Simulation summary

According to ωB97M-V//PBE0-D3(BJ), the gas-phase reaction MoOBr2 → MoBr2 + O (remark: not checked against measurements) has an enthalpy change for the reaction at 298 K of 632.2 kJ/mol. According to binary-encounter-Bethe (BEB) theory on Hartree-Fock orbitals with an ωB97M-V threshold, gaseous GeH2(tBu) (name: (tert-butyl)dihydridogermanium) (remark: not checked against measurements) has a peak total electron-impact ionisation cross-section of 15.0 Å² and an incident electron energy at maximum ionization cross section of 68 eV. At the r2SCAN+rVV10 level, single Mo vacancy in a freestanding 2H-MoS2 monolayer shows a lowest-energy charge state for a mid-gap Fermi level of 0.00 e. According to r2SCAN with a full core hole, an O atom (of a hydroxyl; neighbours Ga at 1.96 Å (which has 5 O), In at 2.37 Å (5 O), In at 2.40 Å (6 O); H at 0.976 Å; 0.98 Å from the defect) at interstitial H (charge +1; as a hydroxyl; nearest metals Ga at 2.4 Å, In at 2.6 Å, In at 2.7 Å, In at 3.0 Å and Ga at 3.3 Å) in amorphous In-Ga-Zn oxide (In:Ga:Zn = 2:2:1) (1 eV broadening, energy scale calibrated to ZnO's measured peak) (remark: not checked against measurements; a learned potential made the glass; includes a lasting rearrangement of the glass) has an O K-edge absorption cross section at the 1st of 3 peaks of 1.92 Mb, an oxygen K-edge photoabsorption cross section at peak 2 of 3 of 0.68 Mb and an O K-edge XANES peak cross-section (peak 3 of 3) of 0.50 Mb. According to rev-vdW-DF2, Nb_5 on one layer of hexagonal BN (h-BN) (minimum-energy configuration found, non-reacted with the surface) (remark: the same calculation in r2SCAN+rVV10 missed its lab check; the program warned about an electronic state) has a binding energy per atom relative to free atoms (positive = bound) of 4.56 eV. According to r2SCAN+rVV10, Cu6/Rh(111) (minimum-energy configuration found, non-reacted with the surface) (remark: this method missed its lab check; the slab's magnetism may be an artefact) has an average adatom–adatom binding energy per atom of the cluster, isolated-adatom reference (positive = attractive) of 0.43 eV, an E_(N−1) + E1 − EN (adsorbed clusters and isolated adatom) of 0.63 eV, a ΔE per atom relative to bulk metal of 0.26 eV, a binding energy per atom relative to free atoms (positive = bound) of 3.88 eV, a dissociation energy into adsorbed 4-atom and 2-atom clusters of 0.97 eV and a dissociation energy into adsorbed 3-atom and 3-atom clusters of 0.89 eV. According to GGA-PBEsol, GaN in P63mc, No. 186 (B4 structure, compression ∥ [2-1-10], uniaxial stress state) has a true compressive stress at 12% compression of 44.0 GPa and a true compressive stress at 14% compression of 53.5 GPa. At the B2GP-PLYP-D3(BJ)//ωB97X-D3(BJ) level, gaseous SF3 (name: sulfur trifluoride) (remark: not checked against measurements) shows a VIE of 11.22 eV, an EA (vertical) of 2.09 eV and a vertical detachment energy of the anion of 3.40 eV.